[DD-r2SCAN] beta-Si3N4 (P63/m), O on N's site next to a vacancy of N, in the lowest form on its migration path (remark: a rival form or path lies close; the pair may not be bound; not checked against measurements): V_rel (q = +2, EF = VBM) = -2.2 Å3, relaxation volume in charge state +2 with the Fermi level at the conduction band minimum = 2.3 Å3
[HSE06] α-Al2O3 (R-3c), vacancy of O, in its lowest form at each charge (remark: not checked against measurements): relaxation volume ΔV_rel of the 0 charge state = -1.1 Å3, strain derivative of the formation energy in charge state 0 under tensile biaxial strain in the (001) plane = 28 meV/%, minimum ∂E_form/∂ε over orientations, uniaxial tension along [100] with lateral relaxation, charge state 0 = -7 meV/%, dE_f/dε for uniaxial stress ∥ [100] (ε > 0 in tension, q = 0, max. over orientations) = 18 meV/%
[r2SCAN] fcc Rh, Y substitutional (remark: the same calculation in PBEsol missed its lab check): defect relaxation volume = 9.5 Å3, strain derivative of the formation energy under tensile biaxial strain in the (111) plane = -245 meV/%, strain derivative of the defect formation energy under uniaxial tension along [100] = -65 meV/%
[r2SCAN] ruthenium silicide (RuSi) (Pm-3m, cubic), native Ru interstitial (remark: a host atom left its site as it relaxed): defect relaxation volume (216-site supercell) = 28.8 Å3, nearest defect atom–Si distance = 2.17 angstrom, Bader charge of the Ru defect atom = -1.20 e
[r2SCAN] Ru (P63/mmc, hexagonal), interstitial Cl atom, most stable site, Cl next to 6 Ru (remark: rough, from a coarse k-mesh): defect relaxation volume = 19.3 Å3
[r2SCAN] diamond (C), Au substitutional, in its lowest form at each charge (remark: the spin is unsure): V_rel (q = +1, EF = VBM) = 15.3 Å3, relaxation volume in charge state +1 with the Fermi level at the conduction band minimum = 16.1 Å3, ∂E^f/∂ε_biax, (001) plane, tensile ε > 0, q = +1, EF = VBM = -769 meV/%, lowest slope of formation energy vs. tensile strain among defect orientations, uniaxial stress along [110], charge +1, Fermi level at the valence band maximum = -425 meV/%, maximum strain derivative of the defect formation energy over orientations, uniaxial tension along [110], charge state +1, Fermi level at the VBM = -334 meV/%
[PBEsol] HfSiO4 (I41/amd), interstitial Mg, in the lowest form on its migration path (remark: not checked against measurements): V_rel (q = +2, EF = VBM) = 8.4 Å3, relaxation volume in charge state +2 with the Fermi level at the conduction band minimum = 15.7 Å3
[DD-r2SCAN] zinc-blende BN, pair made of a N vacancy and O substituting for N, in its lowest form at each charge (remark: not checked against measurements): relaxation volume ΔV_rel of the 0 charge state = -0.9 Å3, (dE_f/dε_∥)_min over orientations, (001) biaxial strain, tension positive, q = 0 = 1 meV/%, biaxial strain coefficient of the defect formation energy ((001) plane, tensile positive), highest value over all orientations, charge state 0 = 102 meV/%, minimum ∂E_form/∂ε over orientations, uniaxial tension along [110] with lateral relaxation, charge state 0 = -164 meV/%, dE_f/dε for uniaxial stress ∥ [110] (ε > 0 in tension, q = 0, max. over orientations) = 164 meV/%
[RPBE] fcc Au, pair made of a single vacancy and a Cu substitutional, in the lowest form on its migration path (remark: a rival form or path lies close; the same calculation in PBEsol missed its lab check): defect relaxation volume = -13.0 Å3
[DD-r2SCAN] 4H-SiC, pair made of an interstitial F atom and F substituting for C, in its lowest form at each charge (remark: not checked against measurements): relaxation volume ΔV_rel of the 0 charge state = 11.7 Å3, strain derivative of the formation energy in charge state 0 under tensile biaxial strain in the (001) plane = -300 meV/%, minimum ∂E_form/∂ε over orientations, uniaxial tension along [100] with lateral relaxation, charge state 0 = -127 meV/%, dE_f/dε for uniaxial stress ∥ [100] (ε > 0 in tension, q = 0, max. over orientations) = -106 meV/%
[DD-r2SCAN] monoclinic Ga2O3, Tc substituting for Ga, in its lowest form at each charge (remark: not checked against measurements): V_rel (q = +1, EF = VBM) = 3.9 Å3, relaxation volume in charge state +1 with the Fermi level at the conduction band minimum = 11.1 Å3
[HSEsol] indium gallium zinc oxide (InGaZnO4) (P2/m, monoclinic), pair made of an In vacancy and Si substituting for Ga, with its cations ordered, in its lowest form at each charge (remark: not checked against measurements): V_rel (q = -1, EF = VBM) = -2.3 Å3, relaxation volume in charge state -1 with the Fermi level at the conduction band minimum = -5.9 Å3
[RPBE] CsCl-type RuAl, Si substituting for Ru (remark: not checked against measurements): defect relaxation volume = 1.4 Å3, strain derivative of the formation energy under tensile biaxial strain in the (001) plane = -18 meV/%, strain derivative of the defect formation energy under uniaxial tension along [100] = -6 meV/%
[r2SCAN] W (Im-3m, cubic), off-center substitutional O at the W site: defect relaxation volume (216-site supercell) = -3.3 Å3, nearest defect atom–W distance = 2.05 angstrom, O defect-atom offset from the site center, Δr = 1.28 angstrom, Bader charge of the O defect atom = -1.24 e
[PBEsol] baddeleyite-type HfO2, interstitial Fe atom, in the lowest form on its migration path (remark: not checked against measurements): relaxation volume ΔV_rel of the 0 charge state = 6.6 Å3
[RPBE] Al (Fm-3m, cubic), interstitial F atom, in the lowest form on its migration path (remark: the same calculation in PBEsol missed its lab check): defect relaxation volume = 14.9 Å3
[r2SCAN] wurtzite BeO (P63mc, hexagonal), pair made of an interstitial H atom and an interstitial H atom, in its lowest form at each charge (remark: not checked against measurements): relaxation volume ΔV_rel of the 0 charge state = 6.8 Å3, strain derivative of the formation energy in charge state 0 under tensile biaxial strain in the (001) plane = -154 meV/%, ∂E_form/∂ε for [100] uniaxial loading with free lateral relaxation, tensile strain positive, charge 0 = -58 meV/%
[RPBE] fluorite-type CoSi2 (Fm-3m, cubic), pair made of a Si vacancy and Ge substituting for Si, in the lowest form on its migration path (remark: a rival form or path lies close; not checked against measurements): defect relaxation volume = -1.1 Å3
[r2SCAN] intermetallic Ni2Al3 (P-3m1, trigonal), off-center substitutional F at the Al site, the 2d Al site: defect relaxation volume (180-site supercell) = 2.7 Å3, nearest defect atom–Al distance = 1.78 angstrom, F defect-atom offset from the site center, Δr = 1.11 angstrom, Bader charge of the F defect atom = -0.89 e
[HSE06] diamond cubic Si (Fd-3m, cubic), pair made of a N substitutional and an Al substitutional, in its lowest form at each charge: relaxation volume ΔV_rel of the 0 charge state = -22.6 Å3, strain derivative of the formation energy in charge state 0 under tensile biaxial strain in the (001) plane = 174 meV/%, minimum ∂E_form/∂ε over orientations, uniaxial tension along [110] with lateral relaxation, charge state 0 = 77 meV/%, dE_f/dε for uniaxial stress ∥ [110] (ε > 0 in tension, q = 0, max. over orientations) = 86 meV/%
[HSE06] magnesium oxide (MgO) (Fm-3m, cubic), interstitial In atom, in the lowest form on its migration path (remark: a rival form or path lies close; not checked against measurements): V_rel (q = +1, EF = VBM) = 38.0 Å3, relaxation volume in charge state +1 with the Fermi level at the conduction band minimum = 48.4 Å3
[r2SCAN] zinc-blende InP, C substituting for P, in its lowest form at each charge: V_rel (q = -1, EF = VBM) = -22.3 Å3, relaxation volume in charge state -1 with the Fermi level at the conduction band minimum = -36.0 Å3, ∂E^f/∂ε_biax, (001) plane, tensile ε > 0, q = -1, EF = VBM = 86 meV/%, formation energy strain slope, uniaxial tension ∥ [110], q = -1, EF − E_VBM = 0 = 43 meV/%
[HSE06] zinc-blende GaAs (F-43m, cubic), pair made of O substituting for As and B substituting for Ga, in its lowest form at each charge: V_rel (q = +1, EF = VBM) = -6.2 Å3, relaxation volume in charge state +1 with the Fermi level at the conduction band minimum = 12.7 Å3, lowest (most negative or least positive) strain derivative of the formation energy among defect orientations, (001) biaxial tension, charge state +1, Fermi level at the valence band maximum = -7 meV/%, (dE_f/dε_∥)_max over orientations, (001) biaxial strain, tension positive, q = +1, EF = E_VBM = 110 meV/%, lowest slope of formation energy vs. tensile strain among defect orientations, uniaxial stress along [110], charge +1, Fermi level at the valence band maximum = -24 meV/%, maximum strain derivative of the defect formation energy over orientations, uniaxial tension along [110], charge state +1, Fermi level at the VBM = 64 meV/%
[HSEsol] CuAu-I ordered In0.5Ga0.5As, pair made of a Ga vacancy and Si substituting for In, an ordered alloy, in its lowest form at each charge (remark: not checked against measurements): V_rel (q = -1, EF = VBM) = -30.6 Å3, relaxation volume in charge state -1 with the Fermi level at the conduction band minimum = -45.9 Å3, ∂E^f/∂ε_biax, (001) plane, tensile ε > 0, q = -1, EF = VBM = 125 meV/%, min. dE_f/dε over orientations (uniaxial stress ∥ [100], tetragonal cell, tensile ε > 0, q = -1, EF = E_VBM) = 51 meV/%, maximum strain derivative of the defect formation energy over orientations, uniaxial tension along [100] of the tetragonal cell, charge state -1, Fermi level at the VBM = 71 meV/%
[DD-r2SCAN] zinc-blende ZnS (F-43m), Cl on S's site, in its lowest form at each charge (remark: not checked against measurements): V_rel (q = +1, EF = VBM) = 8.2 Å3, relaxation volume in charge state +1 with the Fermi level at the conduction band minimum = 18.1 Å3, ∂E^f/∂ε_biax, (001) plane, tensile ε > 0, q = +1, EF = VBM = -33 meV/%, formation energy strain slope, uniaxial tension ∥ [110], q = +1, EF − E_VBM = 0 = -17 meV/%
[r2SCAN] intermetallic Mo3Al (Pm-3n, cubic), Si substituting for Al: defect relaxation volume (216-site supercell) = -2.4 Å3, nearest defect atom–Mo distance = 2.75 angstrom, Bader charge of the Si defect atom = -0.65 e
[r2SCAN] wurtzite ZnO, Co substituting for Zn, in its lowest form at each charge (remark: not checked against measurements): V_rel (q = +1, EF = VBM) = 1.2 Å3, relaxation volume in charge state +1 with the Fermi level at the conduction band minimum = 2.9 Å3, ∂E^f/∂ε_biax, (001) plane, tensile ε > 0, q = +1, EF = VBM = -25 meV/%, lowest slope of formation energy vs. tensile strain among defect orientations, uniaxial stress along [100], charge +1, Fermi level at the valence band maximum = -10 meV/%, maximum strain derivative of the defect formation energy over orientations, uniaxial tension along [100], charge state +1, Fermi level at the VBM = 0 meV/%
[RPBE] θ-CuAl2, Ru substituting for Cu (remark: not checked against measurements): defect relaxation volume = 2.9 Å3, strain derivative of the formation energy under tensile biaxial strain in the (001) plane = -30 meV/%, strain derivative of the defect formation energy under uniaxial tension along [100] = -10 meV/%
[r2SCAN] Ir (Fm-3m), I trapped at a vacancy, I next to 12 Ir (remark: rough, from a coarse k-mesh): defect relaxation volume = 8.1 Å3
[r2SCAN] intermetallic NiAl (Pm-3m, cubic), Cl substituting for Ni: defect relaxation volume (216-site supercell) = 11.3 Å3, nearest defect atom–Al distance = 2.59 angstrom, Bader charge of the Cl defect atom = -1.18 e
[RPBE] fluorite-type NiSi2, Cr substituting for Ni (remark: not checked against measurements): defect relaxation volume = -2.7 Å3, strain derivative of the formation energy under tensile biaxial strain in the (001) plane = 14 meV/%, strain derivative of the defect formation energy under uniaxial tension along [100] = 4 meV/%
[r2SCAN] intermetallic Al2Ca (Fd-3m, cubic), Ca vacancy: defect relaxation volume (96-site supercell) = -6.2 Å3